DFT results

ZnSnCl6 in P-3
functional: PET-MAD-S 1.6+D3(BJ) (machine-learned potential)
heat of formation: -1.21 eV atom⁻¹

ZrTi5Fe4Cu2 in I4/mmm
functional: r2SCAN meta-GGA
density of states N(E) averaged over approximately E<sub>F</sub> ± 0.4 eV: 0.707 states/eV per atom

TaCo in P4/nmm, no. 129, on the lattice of TaRh
functional: optB88-vdW
density of states N(E) averaged over approximately E<sub>F</sub> ± 0.2 eV: 1.462 states/eV per atom
average Fermi velocity: 1.845 10⁵ m/s
spin polarisation of the electronic states near the Fermi level: -63.94 %
highest spin magnetic moment among all atomic sites: 0.950 μ_B

ilmenite CdSnO<sub>3</sub> in R-3, no. 148, +2.4% uniaxial strain along [1-100]
functional: DFT (PBEsol)
cell volume per atom: 13.1 Å³ per atom

Mg<sub>3</sub>Al<sub>2</sub>O<sub>6</sub> in R3m, no. 160
functional: HSE06 hybrid DFT
Debye temperature from elastic constants: 658.4 K

Ga<sub>3</sub>Se<sub>3</sub>S in R-3m, no. 166
functional: DFT-LDA
elastic stiffness c33: 122.4 GPa
elastic stiffness c44: 18.72 GPa
VRH Poisson's ratio: 0.368
polycrystalline longitudinal sound velocity: 4.285 km s⁻¹
aggregate shear-wave velocity V<sub>S</sub>: 1.959 km s⁻¹
Debye temperature from elastic constants: 238.4 K

MgCd2Hg2Te5 in I-4m2, +2% uniaxial strain along [001]
functional: DFT (PBEsol)
calculated VBM–CBM gap: 0.18 eV

SbH<sub>4</sub>Br in P4/nmm, no. 129
functional: r²SCAN+D3(BJ)
electron effective mass: 0.47 m_e